Calculated properties

Ge dangling bond with mixed back-bonding (two Si, one Ge) near SiO2-covered relaxed Si0.75Ge0.25(001), 0.9 Å into the Si0.75Ge0.25 from interface 1, total charge 0, reaction: Ge• + H2 → Ge-H + H by LC-ωPBE + transition-state theory with a kT/h prefactor (remark: one path at one site in one model; the released atom ends up bonded, not free; an end point may not be fully relaxed; the same calculation in HSE06 missed its lab check) -> common logarithm of the forward rate coefficient in s⁻¹, with zero-point correction, at 125 °C -3.5, common logarithm of the forward rate coefficient in s⁻¹, with zero-point correction, at 400 °C 3.5, log10 of the reverse-reaction rate per second with zero-point vibrational energy correction, 125 °C 7.2, log10 of the reverse-reaction rate per second with zero-point vibrational energy correction, 400 °C 9.8
regular Si-N bond near the interface of nitrided SiO2 on 4H-SiC(11-20), 0.8 Å into the 4H-SiC from interface 1, total charge 0, reaction: Si-N + H2 → Si-H + H-N by r2SCAN+rVV10 + transition-state theory with a kT/h prefactor (remark: one path at one site in one model; not checked against measurements) -> common logarithm of the forward rate coefficient in s⁻¹, with zero-point correction, at 125 °C -14.2, common logarithm of the forward rate coefficient in s⁻¹, with zero-point correction, at 400 °C -2.9, log10 of the reverse-reaction rate per second with zero-point vibrational energy correction, 125 °C 3.0, log10 of the reverse-reaction rate per second with zero-point vibrational energy correction, 400 °C 7.3
host O atom near the interface of a-Al2O3 on a-InGaZnO4, 5.1 Å into the amorphous Al2O3 from interface 1, total charge +1, reaction: O-H → H on another O, sought towards the channel's middle by HSE06 + transition-state theory with a kT/h prefactor (remark: one path at one site in one model; not checked against measurements) -> common logarithm of the forward rate coefficient in s⁻¹, with zero-point correction, at 125 °C 7.3, common logarithm of the forward rate coefficient in s⁻¹, with zero-point correction, at 400 °C 9.8, log10 of the reverse-reaction rate per second with zero-point vibrational energy correction, 125 °C 4.0, log10 of the reverse-reaction rate per second with zero-point vibrational energy correction, 400 °C 7.8
a regular Hf-O bond near the interface of amorphous HfO2 on amorphous SiO2, 2.1 Å into the amorphous HfO2 from interface 1, total charge 0, reaction: Hf-O + H2 → Hf-H + H-O by HISS + transition-state theory with a kT/h prefactor (remark: one path at one site in one model; not checked against measurements) -> common logarithm of the forward rate coefficient in s⁻¹, with zero-point correction, at 125 °C -13.0, common logarithm of the forward rate coefficient in s⁻¹, with zero-point correction, at 400 °C -2.2, log10 of the reverse-reaction rate per second with zero-point vibrational energy correction, 125 °C 10.2, log10 of the reverse-reaction rate per second with zero-point vibrational energy correction, 400 °C 11.5
O vacancy near the interface between amorphous SiO2 and monolayer MoS2, SiO2 on top, 2.5 Å into the amorphous SiO2 from interface 1, total charge 0, reaction: Si-Si + H2 → Si-H + H-Si by HSE06+D3(BJ) + transition-state theory with a kT/h prefactor (remark: one path at one site in one model; an end point may not be fully relaxed; not checked against measurements) -> common logarithm of the forward rate coefficient in s⁻¹, with zero-point correction, at 125 °C -12.5, common logarithm of the forward rate coefficient in s⁻¹, with zero-point correction, at 400 °C -1.9, log10 of the reverse-reaction rate per second with zero-point vibrational energy correction, 125 °C -30.5, log10 of the reverse-reaction rate per second with zero-point vibrational energy correction, 400 °C -12.5
an O vacancy near the interface of La-doped HfO2/SiO2 on Si(001), 0.2 Å into the amorphous HfO2 from interface 2, the first interface of SiO2 with HfO2, total charge 0, reaction: the O vacancy + H2 → 2 H on its cations by r2SCAN+rVV10 + transition-state theory with a kT/h prefactor (remark: one path at one site in one model; the bonds that change differ from those named; not checked against measurements) -> common logarithm of the forward rate coefficient in s⁻¹, with zero-point correction, at 125 °C 10.9, common logarithm of the forward rate coefficient in s⁻¹, with zero-point correction, at 400 °C 12.0, log10 of the reverse-reaction rate per second with zero-point vibrational energy correction, 125 °C 6.4, log10 of the reverse-reaction rate per second with zero-point vibrational energy correction, 400 °C 9.3
a Si dangling bond (backed by three N) near the interface of Si3N4 on the polar faces of GaN, 5.1 Å into the amorphous Si3N4 from interface 2, the N face, (000-1), of GaN against Si3N4, total charge 0, reaction: Si• + H2 → Si-H + H by HISS + transition-state theory with a kT/h prefactor (remark: one path at one site in one model; not checked against measurements) -> common logarithm of the forward rate coefficient in s⁻¹, with zero-point correction, at 125 °C 9.1, common logarithm of the forward rate coefficient in s⁻¹, with zero-point correction, at 400 °C 10.9
dangling bond of Si3≡Si• type near the Si(001)/SiO2 interface, 0.7 Å into the Si from interface 2, total charge 0, reaction: Si-H → bare Si + H on a nearby anion by HISS + transition-state theory with a kT/h prefactor (remark: one path at one site in one model; the same calculation in HSE06 missed its lab check) -> common logarithm of the forward rate coefficient in s⁻¹, with zero-point correction, at 125 °C -20.2, common logarithm of the forward rate coefficient in s⁻¹, with zero-point correction, at 400 °C -6.4